Computed values

WC predicts that Pb3Nb2TiO9 in P-3m1 has an average DOS within approximately ±0.4 eV of the Fermi level of 0.320 states/eV per atom. DFT (r2SCAN) predicts that Sn3Te4 in P2_1/c has an average DOS within approximately ±0.4 eV of the Fermi level of 0.448 states/eV per atom. hybrid DFT (HSE06) gives Ca2Ag7AuP4 in Pm (-1.2% biaxial strain in the (001) plane) an average DOS within approximately ±0.4 eV of the Fermi level of 0.107 states/eV per atom. vdW-DF3-opt2 gives LaSbS in P4/nmm (remark: doubtful) an average DOS within approximately ±0.4 eV of the Fermi level of 0.127 states/eV per atom. AM05 predicts that Ca3NiN3 in Cmcm has an average DOS within approximately ±0.4 eV of the Fermi level of 0.692 states/eV per atom. DFT-PBEsol gives NiWSe4 in P2/c (uniaxial [100] strain of -1.5%) an average DOS within approximately ±0.4 eV of the Fermi level of 0.627 states/eV per atom, an E(ε) − E(0) of 1.232 meV/atom and a uniaxial stress (tension positive) of -1.365 GPa. DFT (r2SCAN) predicts that Ta3NbFe4Co4Ga4 in P-43m (+3% (111) biaxial strain) has an average DOS within approximately ±0.4 eV of the Fermi level of 0.579 states/eV per atom, a near-EF spin polarization of 42.56 % and a largest single-site spin moment (m_max) of 0.834 μB. TASK predicts that Mg2TaO3 in Immm (with the lattice vectors of Mg2VO3) (remark: doubtful: a missing or small moment may come from starting with too little spin, or none) has an average DOS within approximately ±0.4 eV of the Fermi level of 0.278 states/eV per atom.